First-principles data

| formula | case | theory | remark | result |
|---|---|---|---|---|
| NH₂/H-terminated AlN(10-10) (one NH₂ on each top-layer Al, one H on each top-layer N) | Al atom (in CH3Al; bonded to C, and to 3 N of the surface) of the adsorbed product of the step N-H* + N-AlMe2* → (N)2AlMe* + CH4 (earlier: AlMe3 monomer binds at N-H and loses Me as CH4), coverage 1.08 per nm² | r2SCAN ΔSCF on r2SCAN+rVV10 geometries | its lab check passed, but had no case like this; the product may have lower forms | ΔBE(Al 2p3/2) vs. the substrate peak 0.14 eV; initial-state contribution to the Al 2p3/2 core-level shift relative to the substrate peak -0.19 eV; Al 2p3/2 core-level shift from the substrate line (final-state part only) 0.33 eV |
| amorphous Al₂O₃ with 7.2 OH groups/nm² | Al atom (bonded to 3 C, and to O of the surface) of intact adsorbed AlEt3, coverage 0.90 per nm² | HSE06 ΔSCF on r2SCAN+rVV10 geometries | its lab check passed, but had no case like this; one small patch, and a learned potential made the glass; the surface is metastable, as it has a lower form | ΔBE(Al 2p3/2) vs. the substrate peak -2.35 eV |
| bare NiAl(110) | surface Al atom (bonded to 6 Ni and 2 Al, and to O of the adsorbate; 0.2 Å above the adsorbate-free surface's top heavy atom; one of 2 alike) beside intact adsorbed Ti(OMe)4, coverage 1.08 per nm² | PBEsol ΔSCF on r2SCAN+rVV10 geometries | its lab check passed, but had no case like this | ΔBE(Al 2p3/2) vs. the substrate peak 0.42 eV |
| clean (110) surface of RuAl | surface Al atom (bonded to 6 Ru and 4 Al, and to Br of the adsorbate; 0.1 Å below the adsorbate-free surface's top heavy atom; one of 2 alike) beside reacted SiBr4 (split into BrSi (on Ru), 2 × Br (on Al and Ru) and Br (on Ru)), coverage 1.00 per nm² | RPBE ΔSCF on r2SCAN+rVV10 geometries | its lab check passed, but had no case like this; other products may be lower | ΔBE(Al 2p3/2) vs. the substrate peak 0.68 eV |